| Compound | Space group | Case | Method | Remark | Volume [Å³ per atom] |
|---|---|---|---|---|---|
| trigonal PbSn$_2$Se$_2$Te | P3m1 | - | LDA | - | 27.6 |
| tetragonal CoAu$_7$ | I4/mmm | - | PBEsol | not the ground state | 16.3 |
| Ge2SeTe | P4/mmm | - | PBEsol | - | 23.7 |
| URh2Ge2 | I4/mmm | +2.4% uniaxial strain along [100] | PBEsol | - | 17.0 |
| In7N3Sb2As2 | P1 | at 2 GPa | PBEsol | - | 22.4 |
| triclinic AgCuZnSnSe$_4$ | P1 | - | r²SCAN | - | 24.7 |
| rhombohedral Cu$_2$In$_2$SnSb | R3m | - | TM | - | 21.0 |
| hexagonal Co$_7$Ag | P-6m2 | uniaxial strain ε = -1.2% along [11-20] | MACE-MPA-0 (machine-learned potential) | - | 11.8 |